Computed values

Task: estimate the vdW-DF3-opt1 result for AlPSSn (P3m1).
Answer: volume 24.2 Å³/atom

Q: What does DFT (PBEsol) give for CuInTe2 (Cm)?
A: The density of states within about 0.4 eV of the Fermi level is 0.151 states/eV per atom and the highest zone-centre vibration of the computed cell is 188.7 cm⁻¹.

Task: estimate the DFT (PBEsol) result for Al2In6O (Fm-3m) (using the Sc6Al2O cell parameters) (remark: doubtful).
Answer: density of states within about 0.2 eV of the Fermi level 0.413 states/eV per atom

Q: What does HSE06 hybrid DFT give for CZr (P6/mmm)?
A: The lowest optical phonon at the zone centre (negative if imaginary) is 147.9 cm⁻¹.